formula & symmetry & system & theory & remark & ΔE$_{sub}$ [eV] \\
\hline
GaAl4P5 & I-4 & Ge substituting for P (next to 4 Al), 1 in 15 & DFT (r2SCAN) & doubtful: it includes the strain energy of another functional's geometry & 2.8 \\
beta-cristobalite SiO2 & I-42d & Ga substituting for Si, under +1% of biaxial strain in the (001) plane, 1 in 8 & DFT (PBE) & - & 5.8 \\
MgCdZn$_2$O$_4$ & No. 8 & substitutional copper impurity at the zinc site (site 2 of 2), substitution level 1/8 & DFT (PBEsol) & doubtful: it includes the strain energy of another functional's geometry & 2.7 \\
W2NbHfC3 & #160 & Ti(Nb), 1 in 4 & PET-OMat-S (machine-learned potential) & - & -0.1 \\